We ran HSEsol on Cu2InAlO4 (P-3m1) and found that its calculated electronic band gap is 1.87 eV. When Co2NiAgAl4 (Pmmm) is calculated with PET-OMat-S (machine-learned potential), the cell volume per atom is 12.9 Å3/atom. We ran HSE06@PBE on a 2D sheet of InTe (indium monotelluride) and found that its electron affinity χ is 3.85 eV. We ran PET-MAD-S 1.6 (machine-learned potential) on Ti4PtPd3Si8 (Pm) (shear strain of +1.2% between the [010] and [001] directions) and found that its strain energy is 0.348 meV per atom and its shear stress component is 0.637 GPa. We ran LAK on W6C5 (C2/m) and found that its cell volume per atom is 11.1 Å3/atom. We ran DFT (PBEsol) on tetrataenite (NiFe) (-1.5% (001) biaxial strain) (remark: without LO-TO splitting) and found that its maximum zone-center phonon frequency (no LO-TO splitting) is 302 1/cm. We ran r2SCAN+rVV10 on TaMoS4 (P-6m2) (+1.5% (0001) biaxial strain) and found that its density of states within about 0.2 eV of the Fermi energy is 0.385 states/eV per atom. When MgPbSe2 (R3m) is calculated with DFT (PBEsol), the calculated smallest valence-to-conduction band gap at the same k-point is 1.588 eV.